{"formula": "α-cristobalite SiO2(101) with 4.9 single silanols per nm²", "case": "band of the O-H stretch of hydrogen-bonded OH bonded to Si (the 2nd highest in wavenumber of 4 such; one mode per cell) at the reacting site before the step Si-O-H* + HfCl4 → Si-O-HfCl3* + HCl (earlier: SiCl4 binds at O-H and loses Cl as HCl, then H2O replaces the grafted group's Cl with OH, releasing HCl (three times)), 1.6 nm² cell", "xc": "r2SCAN+rVV10", "remark": "such values missed their lab check in r2SCAN+rVV10; rough for a hydrogen-bonded group", "anharmonic wavenumber (Morse estimate) [cm-1]": 3340}